First-principles data

Formula	Space group	System	Theory	Outer atoms move out from slab middle (H) [Å]
CaV2O6·4H2O	P-1	(001) surface, ending in H over H and O	r2SCAN	0.06